{"formula": "the reaction Pt(CH2)(CH3)(CO)2* → Pt(CH3)(CO)2* + CH2* on Pt(111)", "xc": "harmonic transition-state theory on rev-vdW-DF2", "remark": "this method missed its lab check on barriers; a bond is so stretched that an adsorbate may be little more than its pieces; a ligand is bound by another atom than usual; the barrier may be far too high, as the path may not begin at the reactant's lowest pose", "log10 of the forward rate constant in s⁻¹ (200 °C)": 6.5, "log10 of the forward rate constant in s⁻¹ (300 °C)": 7.8, "log10 of the forward rate constant in s⁻¹ (400 °C)": 8.7}
{"formula": "OC(O)CHCO* fragmentation step giving CHC(O)O* + CO* on an Rh(100) slab", "xc": "harmonic transition-state theory on RPBE//rev-vdW-DF2", "log10 of the forward rate constant in s⁻¹ (200 °C)": 10.9, "log10 of the forward rate constant in s⁻¹ (300 °C)": 11.6, "log10 of the forward rate constant in s⁻¹ (400 °C)": 12.0, "log10 of the backward rate constant in s⁻¹ (300 °C, per site at unit coverages)": 1.5}
{"formula": "reaction Mo(acac)3* → Mo(CH3C(O)CC(CH3)O)(acac)2* + H* on Mo(110) precovered with 24.0 B per nm²", "case": "1.75 nm² cell, acac: acetylacetonate", "xc": "harmonic transition-state theory on rev-vdW-DF2", "remark": "this method missed its lab check on clean surfaces' barriers; the search may have missed a lower arrangement of the layer; may be too fast, as any rise to the separated fragments isn't counted", "log10 of the forward rate constant in s⁻¹ (200 °C)": 5.4, "log10 of the forward rate constant in s⁻¹ (300 °C)": 6.8, "log10 of the forward rate constant in s⁻¹ (400 °C)": 7.7, "log10 of the reaction probability per collision from the gas (300 °C)": 0.0}
{"formula": "Al(C2H5)3F* + RuF4* → Al(C2H5)2F* + Ru(C2H5)F4* step on the (110) surface of RuAl with mixed Al/Ru termination", "xc": "harmonic transition-state theory on rev-vdW-DF2", "remark": "this method missed its lab check on barriers; a bond is so stretched that an adsorbate may be little more than its pieces; the barrier may be far too high, as the path may not begin at the reactant's lowest pose; the path's real top is probably higher; only an estimate, as no saddle converged; further bonds break past the saddle", "log10 of the forward rate constant in s⁻¹ (200 °C, per site at unit coverages)": -6.0, "log10 of the forward rate constant in s⁻¹ (300 °C, per site at unit coverages)": -2.5, "log10 of the forward rate constant in s⁻¹ (400 °C, per site at unit coverages)": -0.1}
{"formula": "the reaction CoH(PF3)4* → Co(PF3)4* + H* on Si-terminated CoSi2(111) precovered with 4.0 CH3 per nm²", "case": "1.49 nm² cell", "xc": "harmonic transition-state theory on r²SCAN+rVV10//rev-vdW-DF2", "remark": "the same calculation in rev-vdW-DF2 missed its lab check on clean surfaces' barriers; the saddle has no imaginary mode on a rigid slab; may be too fast, as any rise to the separated fragments isn't counted", "log10 of the forward rate constant in s⁻¹ (200 °C)": 7.7, "log10 of the forward rate constant in s⁻¹ (300 °C)": 8.6, "log10 of the forward rate constant in s⁻¹ (400 °C)": 9.1, "log10 of the reaction probability per collision from the gas (300 °C, if the layer doesn't block it)": -5.6}
{"formula": "the reaction CHC* → C2* + H* on Al-terminated NiAl(100)", "xc": "harmonic transition-state theory on RPBE//rev-vdW-DF2", "log10 of the forward rate constant in s⁻¹ (200 °C)": 0.9, "log10 of the forward rate constant in s⁻¹ (300 °C)": 3.1, "log10 of the forward rate constant in s⁻¹ (400 °C)": 4.6, "log10 of the backward rate constant in s⁻¹ (300 °C, per site at unit coverages)": 4.7}
{"formula": "the reaction CF3C(O)O* → CF2C(O)O* + F* on Ir(100)", "xc": "harmonic transition-state theory on r²SCAN+rVV10//rev-vdW-DF2", "remark": "the same calculation in rev-vdW-DF2 missed its lab check on barriers", "log10 of the forward rate constant in s⁻¹ (200 °C)": -1.0, "log10 of the forward rate constant in s⁻¹ (300 °C)": 1.4, "log10 of the forward rate constant in s⁻¹ (400 °C)": 3.2, "log10 of the backward rate constant in s⁻¹ (300 °C, per site at unit coverages)": -0.7}
{"formula": "elementary reaction TiF4* → TiF3* + F* on the Si-terminated (111) surface of C54-phase TiSi2 at a preadsorbed H coverage of 17.6 nm⁻²", "case": "simulation cell of 1.36 nm² in the surface plane", "xc": "harmonic transition-state theory on r²SCAN+rVV10//rev-vdW-DF2", "remark": "the same calculation in rev-vdW-DF2 missed its lab check on clean surfaces' barriers; the surface itself rearranges; the layer has a lower arrangement that the search missed; the layer rearranges into a higher form than its reference, and a lower one may exist; the search may have missed a lower arrangement of the layer; may include a further rebuilding of the surface; may be too fast, as any rise to the separated fragments isn't counted", "log10 of the forward rate constant in s⁻¹ (200 °C)": 1.9, "log10 of the forward rate constant in s⁻¹ (300 °C)": 3.5, "log10 of the forward rate constant in s⁻¹ (400 °C)": 4.6}
{"formula": "reaction Al(CH3CH(CH2)CH3)(EtCp)* → Al(EtCp)* + CH3CH(CH2)CH3* on Al-terminated Ni2Al3(10-11)", "xc": "harmonic transition-state theory on optB88-vdW//rev-vdW-DF2", "remark": "the same calculation in rev-vdW-DF2 missed its lab check on barriers; an adsorbate's ring lies on the surface, and has nearly left its metal", "log10 of the forward rate constant in s⁻¹ (200 °C)": 6.2, "log10 of the forward rate constant in s⁻¹ (300 °C)": 7.3, "log10 of the forward rate constant in s⁻¹ (400 °C)": 8.1}
{"formula": "H loss from AlH(CH3)2* to give Al(CH3)2* and H* on the Al-terminated (001) facet of θ-CuAl2 already covered by 9.6 Cl adatoms per nm²", "case": "simulation cell of 1.46 nm² in the surface plane", "xc": "harmonic transition-state theory on RPBE//rev-vdW-DF2", "remark": "the surface itself rearranges; the layer rearranges into a higher form than its reference, and a lower one may exist; the layer has a lower arrangement that the search missed; may include a further rebuilding of the surface", "log10 of the forward rate constant in s⁻¹ (200 °C)": 9.9, "log10 of the forward rate constant in s⁻¹ (300 °C)": 10.3, "log10 of the forward rate constant in s⁻¹ (400 °C)": 10.6}
{"formula": "reaction RuF5* + Si* → RuF4* + SiF* on Ru/Si-terminated CsCl-type RuSi(110) precovered with 14.4 Si per nm²", "case": "simulation cell of 0.97 nm² in the surface plane", "xc": "harmonic transition-state theory on RPBE//rev-vdW-DF2", "remark": "an adsorbed state may be short-lived; it may split as it lands; the surface itself rearranges; the barrier may be far too high, as the path may not begin at the reactant's lowest pose; the path may rise further; only an estimate, as no saddle converged; may be too fast, as any rise to the separated fragments isn't counted", "log10 of the forward rate constant in s⁻¹ (200 °C, per site at unit coverages)": -2.2, "log10 of the forward rate constant in s⁻¹ (300 °C, per site at unit coverages)": 0.6, "log10 of the forward rate constant in s⁻¹ (400 °C, per site at unit coverages)": 2.5}
{"formula": "dissociation of adsorbed SiCl2 into adsorbed SiCl and Cl on Co/Si-terminated CoSi(100) with 10.2 preadsorbed O atoms per nm²", "case": "simulation cell of 1.17 nm² in the surface plane", "xc": "harmonic transition-state theory on RPBE//rev-vdW-DF2", "remark": "the surface itself rearranges; the layer rearranges into a lower form than its reference; the saddle has no imaginary mode on a rigid slab; counts from the reactant's rearranged layer; may include a further rebuilding of the surface", "log10 of the forward rate constant in s⁻¹ (200 °C)": 12.6, "log10 of the forward rate constant in s⁻¹ (300 °C)": 12.5, "log10 of the forward rate constant in s⁻¹ (400 °C)": 12.5}